formula & symmetry & case & method & remark & volume [Å³/atom] \\
\hline
KRbLaBiSe4 & P2/m & - & r²SCAN+D3(BJ)-ATM & - & 32.0 \\
Ga3Al3P2Sb4 & P3m1 & -1.5% uniaxial strain along [11-20] & PET-OMat-S (machine-learned potential) & - & 26.7 \\
Hf3ZrMo6Cr2 & R3m & - & MACE-MPA-0 (machine-learned potential) & - & 17.3 \\
InB2N2P & I-4m2 & - & r2SCAN & - & 10.8 \\
Hf3TaC2N2 & Cmmm & - & PBEsol & - & 11.5 \\
InGa4AlNP5 & Cm & - & PET-OMat-S (machine-learned potential) & - & 20.0 \\
ZnGeS2 & R3m & - & r²SCAN+rVV10 & - & 20.8 \\
Y2HfTiN2O4 & C2 & - & optB88-vdW+U & - & 12.5 \\
BaSr2Pb3Se5S & P1 & - & PET-MAD-S 1.6 (machine-learned potential) & - & 30.7 \\
Nb4Si3GeTe4 & I-42m & - & r²SCAN+D3(BJ) & - & 21.0 \\
MnPd2In & Fm-3m & -1.5% biaxial strain in the (001) plane & PBEsol & - & 15.7 \\
LuNi2Si2 & I4/mmm & - & PET-OMat-S (machine-learned potential) & - & 14.5 \\
HfRuFeSi & Imm2 & - & PBEsol & - & 13.5 \\
InB4N3As2 & R3m & - & HSE06 & - & 10.9 \\
Cs3Bi3SeS5 & Cm & - & PET-OMAD-S (machine-learned potential) & - & 30.2 \\
CrCu2ScN & P4/mmm & - & GAM & doubtful & 14.2 \\